Simulation summary

BaTiO₃ (perovskite, 8 f.u. cell, 6 Nd in place of Ba, 6 Al in place of Ti), disorder modeled by one quasirandom supercell at zero stress / HSE06 on r²SCAN+rVV10 geometries (remark: not checked against measurements; the frozen 4f shell biases this method) / energy measured from the phase-separated perovskites 0.25 BaTiO₃ + 0.75 NdAlO₃ 177.4 meV per formula unit